crystal  symmetry  system  theory  result  observed
W7Mo24Cr  Fm-3m  (110) surface, no spin  r2SCAN  E_surf 3.13 J m⁻²  -
211 MAX phase Hf2AlC  -  (0001) surface  RPBE  C adsorption energy (RPBE) 1.43 eV  -
Hf2Zr8ZnSb5  #97  -  PBEsol  total magnetic moment per atom 0.00 Bohr magnetons per atom  -
Ti6ZnSn  #187  -  r2SCAN  formation enthalpy -0.21 eV per atom  -
Pb8Ti7NbO24  Pm-3m  -  HSE06  highest magnetic moment on any atom 0.06 μB; spontaneous magnetization 0.01 T  -
cubic InN  -  start: HSE06  GW (G0W0 from HSE06)  calculated E_gap 0.67 eV  band gap 0.61 eV (zincblende, direct)
AcHf2N3  Immm  (103) surface  r2SCAN  E_surf 1.44 J m⁻²  -
TiNb12Sn3  #47  compare: mixture  RPBE  V_RPBE 18.95 Å^3/atom; ΔEf (RPBE) -0.132 eV per atom  -